DFT results

Task: estimate the HSE06 hybrid DFT result for an As-on-S substitution (site 3 of 4) in MgS4TeZn4 (R3m) (1/16 substitution) (remark: doubtful: the run may have ended in a false, metastable or unconverged electronic or spin state).
Answer: calculated widest gap near the Fermi level 1.772 eV, net spin moment of the cell 0.000 μB and largest spin moment on one atom 0.072 μB

Task: estimate the HSE06 hybrid DFT result for HgS5Zn4 (I-4).
Answer: calculated widest gap near the Fermi level 2.576 eV and calculated gap between filled and empty levels 2.576 eV

Q: What does SOGGA give for a Mo-on-W substitution in InO8ScW2 (P-3m1) (Mo doping level: 25%)?
A: The calculated widest gap near the Fermi level is 3.477 eV and the calculated gap between filled and empty levels is 3.477 eV.

Q: What does HSE06 hybrid DFT give for AcNa2Se4Y (P2/m)?
A: The calculated widest gap near the Fermi level is 2.933 eV and the calculated gap between filled and empty levels is 2.933 eV.